DFT results

| formula | symmetry | system | functional | remark | result |
|---|---|---|---|---|---|
| zinc blende GaAs | F$\bar{4}$3m | missing Ga atom next to substitutional Te on the As site, charge -1, spin 1/2, about Cs symmetry, nucleus: As with 3 Ga at 2.45 Å, with the most spin | hybrid DFT (HSE06) | sensitive to the k-mesh; rough, as it's sensitive to the k-mesh | ⁷⁵As nuclear quadrupole coupling constant 91.2 MHz; electric field gradient asymmetry parameter 0.02 |
| 4H-SiC | - | substitutional Mg on the Si site next to substitutional As on the Si site, 4H polytype, charge 0, spin 1/2, on the quasi-cubic site of Si and the quasi-cubic site of Si, about C1 symmetry, nucleus: As with 4 C at 1.86 to 1.93 Å, part of the defect, 5.01 Å from the atom with the most spin | hybrid DFT (HSE06) | - | ⁷⁵As nuclear quadrupole coupling constant -40.7 MHz; electric field gradient asymmetry parameter 0.46; Voronoi atomic spin population ρ 0.002 electrons; spin-up minus spin-down p occupation in the atom's PAW sphere 0.001 electrons; atomic d spin population ρ$_{d}$ (PAW sphere) 0.001 electrons |